First-principles data

According to r2SCAN meta-GGA, a nearest-neighbor Li(i)–S(O) pair in ZnO (charge +1, atom: Li with 3 O at 1.93 to 1.94 Å, 6 Zn at 2.42 to 2.50 Å and 1 S at 2.57 Å, part of the defect) has a QTAIM atomic charge of Li in the ground state of 0.84 e.
At the r2SCAN meta-GGA level, Li on Si's site in TaSi2 in P6222 shows a Bader charge on Li of 0.82 e, an atomic magnetic moment of lithium of 0.0 μB, a relaxation volume of 2.0 Å³, a d_min(Li-Si) of 2.51 angstrom and a d_min(Li-Ta) of 2.67 angstrom.